Simulation summary

Calculations on MgPb5Se3Te3 [P3m1] with r2SCAN yield an enthalpy of formation of -0.67 eV per atom.

With HSE06, we obtain for AlCr3N2 [P6_3/mmc] (with the lattice vectors of Ti3AlN2) a DOS near E_F (about ±0.4 eV) of 0.268 states/eV per atom, a degree of spin polarisation around E_F of 10.14 % and a max. atomic spin moment m_s of 2.753 μB.